{"formula": "diamond cubic elemental silicon", "sg": "Fd-3m, No. 227", "case": "interstitial N atom (N_{i}), charge 0, spin 1/2, about Cs symmetry, nucleus: Si with 4 Si at 2.29 to 2.36 Å, 2.29 Å from the atom with the most spin, mean of 2 alike", "xc": "r²SCAN on HSE06 geometries", "integrated spin magnetization in the atom's Voronoi volume [electrons]": 0.022}
{"formula": "4H-carborundum", "sg": "P63mc, No. 186", "case": "pair made of a C monovacancy and P incorporated on the C sublattice (V_{C}–P_{C}), 4H polytype, charge 0, spin 1/2, on the hexagonal site of C and the quasi-cubic site of C, about Cs symmetry, nucleus: C with 4 Si at 1.88 to 1.92 Å, 1.92 Å from the atom with the most spin, mean of 2 alike", "xc": "r²SCAN on HSE06 geometries", "remark": "this charge is never the stable one", "integrated spin magnetization in the atom's Voronoi volume [electrons]": 0.074}
{"formula": "polar orthorhombic hafnium(IV) oxide", "sg": "Pca21, No. 29", "case": "O monovacancy (V_{O}), charge -1, spin 1/2, on the O site with 4 Hf at a mean 2.18 Å, about C1 symmetry, nucleus: Hf with 6 O at 2.08 to 2.40 Å, with the most spin", "xc": "hybrid DFT (HSE06)", "remark": "the electron may be partly the host's own", "integrated spin magnetization in the atom's Voronoi volume [electrons]": 0.228, "s-projected spin magnetization within the atom's PAW sphere [electrons]": 0.001, "integrated p spin density inside the atomic PAW sphere [electrons]": 0.002, "N_d↑ − N_d↓ in the atom's PAW sphere [electrons]": 0.169}